DFT results

Task: estimate the r2SCAN molecular dynamics result for one impact of a neutral 50 eV Ar atom on hydroxylated monoclinic HfO2(001), with 7.6 bridging OH per nm², after adding 7.6 HF per nm² (incident along the normal, aimed at a point 0.1 Å from the highest Hf atom, on a line that passes 0.70 Å from F at the top and 1.99 Å from H at the top, slab at 0 K) (remark: not checked against measurements; the total energy wasn't well conserved; one trajectory, not a mean).
Answer: rotational and vibrational kinetic energy of the H2O ejected from the front (as it comes clear, the higher of its 2 distinct values) 0.48 eV, energy along the normal that the H2O ejected from the front lacks to escape 0.07 eV and lateral kinetic energy of the H2O ejected from the front (as it comes clear) 0.03 eV